Computed values

1. ZrCoCu2 (I4/mmm), neutral Co-on-Cu antisite, 36-atom cell, from the pure elements: PET-OMat-S (machine-learned potential) defect formation energy 0.1 eV
2. ZrPd2Ag (P4/mmm), neutral Zr-on-Pd antisite (Zr(Pd)), relative to the pure elements, supercell of 32 atoms: PET-MAD-S 1.6 (machine-learned potential) defect formation energy 1.7 eV
3. Zr4Ru (I4/m), neutral Ru-on-Zr antisite (Ru(Zr)), 25-site supercell, μ_Ru at the Ru-rich limit: r2SCAN+rVV10 (remark: doubtful: it includes the strain energy of another functional's geometry) defect formation energy -0.1 eV
4. La2RuPt3As4 (P-4m2), neutral Pt vacancy (5-fold site), 30-atom cell, from the pure elements: MACE-MPA-0 (machine-learned potential) defect formation energy 1.3 eV
5. SrRh2Sn2 (P4/nmm), neutral missing Rh atom (V(Rh)) (5-fold site), relative to the pure elements, supercell of 30 atoms: r2SCAN+D3(BJ) defect formation energy 1.2 eV
6. Ge3Si (Pm), neutral missing Ge atom (V(Ge)) (site 3 of 12), 64-site supercell, μ_Si at the Si-rich limit: HSE06 hybrid DFT (remark: doubtful: it includes the strain energy of another functional's geometry) defect formation energy 3.7 eV
7. Zr5Sb3 (P6_3/mcm), neutral Sb-on-Zr antisite (Sb(Zr)) (5-fold site), 48-site supercell, μ_Sb at the Sb-rich limit: DFT-LDA (remark: doubtful: it includes the strain energy of another functional's geometry) defect formation energy -2.1 eV
8. SrSi2-type BaSi2, neutral missing Ba atom (V(Ba)), 48-site supercell, μ_Ba at the Ba-rich limit: DFT (PBEsol) defect formation energy 3.0 eV
9. FeCoPt2 (I4/mmm), neutral Co-on-Fe antisite (Co(Fe)), relative to the pure elements, supercell of 32 atoms: SOGGA11 (remark: doubtful: it includes the strain energy of another functional's geometry) defect formation energy 0.4 eV
10. SnZnSeTe, neutral Se vacancy in a sheet, 36-atom cell, from the pure elements: SOGGA (remark: doubtful: it includes the strain energy of another functional's geometry) defect formation energy 2.8 eV
11. Ba2Rh3PdSb4 (P-4m2), neutral missing Sb atom (V(Sb)) (site 3 of 3), relative to the pure elements, supercell of 30 atoms: r2SCAN+SOC (remark: doubtful: it includes the strain energy of another functional's geometry) defect formation energy 2.5 eV
12. AcPtI, neutral I-on-Pt antisite (I(Pt)) in a sheet, relative to the pure elements, supercell of 24 atoms: DFT (PBEsol) defect formation energy 0.8 eV
13. BaLaTe2 (P4/mmm), neutral missing La atom (V(La)), relative to the pure elements, supercell of 32 atoms: PET-OMat-S (machine-learned potential) defect formation energy 1.2 eV
14. Mo3ReS6Se2 (Pmm2), neutral missing S atom (V(S)) (next to 2 Mo and 1 Re), relative to the pure elements, supercell of 24 atoms: MS1 (remark: doubtful: it includes the strain energy of another functional's geometry) defect formation energy 1.6 eV
15. La2Rh3Zn (R-3m), neutral La-on-Rh antisite (La(Rh)), relative to the pure elements, supercell of 24 atoms: DFT (PBEsol) defect formation energy 2.8 eV
16. Ca2Ag4Zn3Al (P-4m2), neutral missing Zn atom (V(Zn)) (5-fold site), relative to the pure elements, supercell of 30 atoms: DFT (PBEsol) (remark: doubtful: it relaxed to a cell whose proportions differ from the given one's by over 8%) defect formation energy 0.8 eV
17. SrMgZn2Ge2 (P-3m1), neutral missing Ge atom (V(Ge)), relative to the pure elements, supercell of 24 atoms: MACE-MPA-0 (machine-learned potential) defect formation energy 1.3 eV
18. ScGa5Al2N8 (Cm), neutral missing N atom (V(N)) (site 4 of 8), relative to the pure elements, supercell of 32 atoms: HSE06 hybrid DFT (remark: doubtful: it includes the strain energy of another functional's geometry) defect formation energy 4.9 eV
19. InAl2Sb3 (Pm), neutral In-on-Sb antisite (In(Sb)) (site 3 of 6), relative to the pure elements, supercell of 48 atoms: r2SCAN meta-GGA (remark: doubtful) defect formation energy 2.3 eV
20. SnGe3Si6 (I-4m2), neutral native Ge interstitial (Ge(i)), relative to the pure elements, supercell of 30 atoms: PET-MAD-S 1.6 (machine-learned potential) defect formation energy 3.5 eV
21. YLu2TaO7 (Cmcm), neutral Lu-on-Y antisite, 44-atom cell, from the pure elements: PET-OMat-S (machine-learned potential) defect formation energy 0.1 eV
22. MgCd2Zn2Se5 (R3m), neutral native Se interstitial (Se(i)), relative to the pure elements, supercell of 40 atoms: PET-OMAD-S (machine-learned potential) defect formation energy 1.4 eV
23. La2Ni2GeSi (P4mm), neutral missing Ni atom (V(Ni)), relative to the pure elements, supercell of 24 atoms: DFT-LDA (remark: doubtful: it includes the strain energy of another functional's geometry) defect formation energy 1.4 eV
24. Ba2RhPdGa (P4/nmm), neutral Pd-on-Ga antisite (Pd(Ga)), relative to the pure elements, supercell of 30 atoms: r2SCAN+SOC (remark: doubtful: it includes the strain energy of another functional's geometry) defect formation energy 1.6 eV